Computed values

Si(100)-2×1 surface saturated with H–Si–Si–NH2 dimers, all oriented the same way within a row, surface N atom (bonded to 2 H and Si, and to Si of the adsorbate; 0.1 Å above the adsorbate-free surface's top heavy atom) beside intact adsorbed SiF4, coverage 0.85 per nm² by r2SCAN+rVV10 → shortest bond length N-H 1.02 Å, longest bond length N-H 1.03 Å, bond length N-Si 1.84 Å, bond length N-Si (to the adsorbate) 2.00 Å
hydroxyl-covered α-Al2O3(0001) bearing 5.1 bridging and 5.1 terminal OH per nm², N atom (in NH4, which has no bond to the surface; bonded to 4 H; donating 5 H bonds to O) of reacted NH3 (turned into NH4 (with H from the slab, with no bond to the surface)), coverage 0.73 per nm² by r2SCAN+rVV10 (remark: other products may be lower) → shortest bond length N-H 1.03 Å, longest bond length N-H 1.04 Å, shortest hydrogen-bond length from H to its acceptor (donated to O) 1.76 Å, height above the adsorbate-free surface's top heavy atom 0.3 Å